Task: estimate the DFT (PBEsol) result for Li2HfWO6 (lithium hafnium tungsten oxide) in R3.
Answer: D_calc 7.40 g/cm3 and E_compound − E_competing phases 38 meV per atom

Task: estimate the hybrid DFT (HSE06) result for Ba3Lu2O6 in I4/mmm.
Answer: calculated lowest direct bandgap 3.87 eV and calculated band-gap energy (incl. SOC) 3.87 eV

Task: estimate the DFT (PBEsol) result for Sc2HfN2 (scandium hafnium nitride) in R-3m.
Answer: bulk modulus K 146 GPa

Task: estimate the r2SCAN+rVV10 result for Nb2AlB6 in P6/mmm.
Answer: D_calc 5.70 g/cm3, E_compound − E_competing phases 37 meV per atom, cohesive energy (E_coh) 6.65 eV per atom and electronic DOS g(EF) 0.27 per eV per atom